Calculated properties

1. (110) Sr2Pt4As3 surface in I-4m2: DFT-r2SCAN vacuum work function 3.79 eV
2. hexagonal Bi2Ge2Te5 in P-3m1: DFT-HSE06 theoretical minimum direct band gap 0.78 eV
3. Zr3CBi in Cmcm: DFT-PBEsol E_form -0.70 eV atom⁻¹
4. BaCu in Cmcm: rev-vdW-DF2 theoretical density 5.25 g/cm³, E_hull (compound itself excluded from the hull) 32 meV per atom, electronic density of states at the Fermi level N(EF) 0.74 per eV per atom
5. YMg2In3 in Cmmm: phonons alone in r²SCAN, at 300 K electron MFP at 300 K (r²SCAN, incl. SOC correction if any) 11.3 nm, resistivity due to electron-phonon scattering at 300 K 13.59 micro-ohm cm
6. Ag2MgGeS4 in Pc: at 0 K, r²SCAN largest linear electro-optic coefficient at constant strain 3.01 pm/V, max. n³r^S 41.0 pm/V, maximum clamped electro-optic figure of merit n³r/ε (ε along the field) 5.06 pm/V
7. Zn3TeS2 in Cc: strained cells' levels (r²SCAN, without spin-orbit coupling) electron DP constant 6.3 eV
8. LiCaNi2P2 in P-3m1: r²SCAN+rVV10, from the optical spectrum conduction-electron plasma energy 5.25 eV
9. (11-26) Ta6Zn7 surface in R-3m: DFT-r2SCAN vacuum work function 4.38 eV
10. RhTh3Te2 in P4/mmm: r²SCAN+rVV10, with independent particles optical constant k of the film at 365 nm 2.43, film refractive index at 365 nm 2.97
11. TiTa6Mo5 in P4/mmm, (001) surface: r²SCAN+rVV10 surface formation energy 2.96 J m⁻²
12. LiTlS in P4/nmm: r²SCAN+rVV10 theoretical density 6.29 g/cm³, crystal binding energy relative to isolated atoms 3.27 eV atom⁻¹